{"formula": "BeCd₃S₄", "sg": "I-42m, No. 121", "xc": "the study of doping limits (r2SCAN, against HSE06's band edges)", "n-type doping limit below the conduction-band bottom [eV]": -0.33, "p-type doping limit above the valence-band top [eV]": 0.08}
{"formula": "SnCa₃Se₄(102) surface", "sg": "Pmmm, No. 47", "xc": "r2SCAN+rVV10", "surface energy [J/m²]": 0.5}
{"formula": "CaBeO2", "sg": "P3121", "case": "neutral O vacancy", "xc": "DFT (r2SCAN)", "change of the net moment by a vacancy [μB]": 0.00}
{"formula": "Hf₂ScSb(010) surface", "sg": "Cmcm, No. 63", "xc": "the study of adsorption in BEEF-vdW (on RPBE's structures)", "spread of the adsorption energy of O over BEEF-vdW's ensemble [eV]": 0.37}
{"formula": "Pd₂MnZn₂O₈", "sg": "C2/m, No. 12", "xc": "r2SCAN+U", "net moment [μB per atom]": 0.0}
{"formula": "Ni₂BaGe₂(001) surface", "sg": "I4/mmm, No. 139", "xc": "the study of adsorption in BEEF-vdW (on RPBE's structures)", "spread of the adsorption energy of H over BEEF-vdW's ensemble [eV]": 0.07, "spread of the adsorption energy of S over BEEF-vdW's ensemble [eV]": 0.15, "spread of the adsorption energy of H less that of S over BEEF-vdW's ensemble [eV]": 0.15}
{"formula": "Ca2PdO3", "sg": "Immm", "xc": "G0W0 with spin-orbit coupling", "calculated band gap [eV]": 2.0}
{"formula": "V₂Mg₂BaO₈", "sg": "I4₁/acd, No. 142", "xc": "r2SCAN+U", "net moment [μB per atom]": 0.0}
{"formula": "GaMn₅(40-1) surface", "sg": "C2/m, No. 12", "xc": "DFT (r2SCAN)", "surface energy [J/m²]": 1.6}
{"formula": "Sn₂Mg₂AsP₃", "sg": "C2, No. 5", "case": "Li incorporated on the Mg sublattice", "xc": "the study of a defect (r2SCAN+rVV10, against HSE06's band edges)", "defect's formation energy in mid-gap, under the growth that favours it [eV]": 0.83}
{"formula": "Ru63Sb", "sg": "Fmm2", "xc": "DFT (r2SCAN)", "energy of formation [eV per atom]": 0.0}
{"formula": "Nb₂MnBa₃O₉", "sg": "P-3m1, No. 164", "case": "neutral O vacancy", "xc": "r2SCAN+U", "change of the net moment by a vacancy [μB]": 0.54}
{"formula": "Ca3AlN3", "sg": "P21/c", "xc": "hybrid DFT (HSE06)", "calculated band gap [eV]": 3.6}
{"formula": "wurtz-stannite HgCu₂SiS₄", "xc": "r2SCAN+rVV10", "density [g/cm³]": 5.31, "energy above competing phases [meV/atom]": -5, "cohesive energy [eV/atom]": 3.75, "experiment": "density 5.218 g/cm³ (wurtz-stannite, 300 K, X-ray)"}
{"formula": "AlY₃Se₆", "sg": "Cmc2₁, No. 36", "xc": "DFT (r2SCAN)", "shear modulus [GPa]": 27, "Young's modulus [GPa]": 71}
{"formula": "NbTiYO₆", "sg": "P2₁/c, No. 14", "xc": "r2SCAN+U", "remark": "the crystal is unstable", "energy to give off O2 [eV per molecule]": 7.43}
{"formula": "Hf3GeO8", "sg": "I-42m", "xc": "G₀W₀@r2SCAN (with r2SCAN's spin-orbit coupling added)", "calculated least direct gap by G0W0 with spin-orbit coupling [eV]": 7.03, "calculated excess of the least direct gap over the band gap by G0W0 with spin-orbit coupling [eV]": 0.13}
{"formula": "Hf₂CN", "sg": "R-3m, No. 166", "case": "interstitial B", "xc": "DFT (r2SCAN)", "remark": "with one N atom pushed out of its site, sensitive to the k-mesh", "binding energy of one added B atom [eV]": -3.75}
{"formula": "Ni₇CoSi₈", "sg": "Pm, No. 6", "xc": "DFT (r2SCAN)", "density [g/cm³]": 6.09, "energy above competing phases [meV/atom]": 0, "cohesive energy [eV/atom]": 5.13, "states at Fermi level [per eV per atom]": 0.26}
{"formula": "DyWB4", "sg": "Pbam", "xc": "r2SCAN+rVV10", "remark": "4f moments left out", "net moment [μB per atom]": 0.0}
{"formula": "SnC₂O₆", "sg": "Pa-3, No. 205", "xc": "DD-r2SCANH with spin-orbit coupling", "calculated band gap [eV]": 8.2}
{"formula": "Ni₄La₂GeSb₃", "sg": "P4mm, No. 99", "xc": "DFT (r2SCAN)", "net moment [μB per atom]": 0.0}
{"formula": "Th2Co2Tl", "sg": "Cmmm", "xc": "DFT (r2SCAN)", "net moment [μB per atom]": 0.0}
{"formula": "Ir₂Ti₆CoSr₇O₂₄", "sg": "Cm, No. 8", "xc": "DFT (r2SCAN)", "bulk modulus [GPa]": 171}
{"formula": "witherite (BaCO₃)", "sg": "Pnma, No. 62", "case": "gap: HSE06, wavelength: 589, thickness: 500", "xc": "r2SCAN with independent particles and HSE06's gap", "spread of the onset of absorption between polarisations [eV]": 1.31, "absorption coefficient at 589 nm [per μm]": 0.00, "limiting solar efficiency of a film 500 nm thick [%]": 0.0, "electronic permittivity by independent particles": 2.72, "Abbe number": 64.7}
{"formula": "Au₂Lu(110) surface", "sg": "I4/mmm, No. 139", "xc": "DFT (r2SCAN)", "surface energy [J/m²]": 1.1}
{"formula": "BiCa₂F₂(102) surface", "sg": "I4/mmm, No. 139", "xc": "DFT (r2SCAN)", "adsorption energy of whole H2 in r2SCAN [eV]": -0.08}
{"formula": "tetragonal Fe₂B(111) surface", "sg": "I4/mcm, No. 140", "xc": "DFT (r2SCAN)", "work function [eV]": 4.3, "experiment": "Fe2B (I4/mcm): work function 3.3 eV"}
{"formula": "Pd₉Ca₂As₃", "sg": "C2/c, No. 15", "case": "interstitial Co", "xc": "DFT (r2SCAN)", "remark": "with the framework broken", "binding energy of one added Co atom [eV]": -1.20}
{"formula": "Fe4Al3Si", "sg": "I4/mmm", "xc": "DFT (r2SCAN)", "density [g/cm³]": 5.88, "energy above competing phases [meV/atom]": 73, "cohesive energy [eV/atom]": 4.45, "states at Fermi level [per eV per atom]": 0.67}
{"formula": "Ba24FeZr5O36", "sg": "P1", "xc": "DFT (r2SCAN)", "calculated band gap [eV]": 1.5}
{"formula": "Y2PdAs2", "sg": "P63mc", "case": "(10-13) surface", "xc": "DFT (r2SCAN)", "surface energy [J/m²]": 1.2}